Simulation summary

rocksalt magnesia, magnesium-site technetium (Tc_Mg), Q = +1, spin-1 state, approximately tetragonal D4h symmetry by PBEsol on HSE06 geometries -> net spin on all the Mg atoms 0.03 electrons, net spin on all the O atoms 0.43 electrons, net spin on all the Tc atoms 1.54 electrons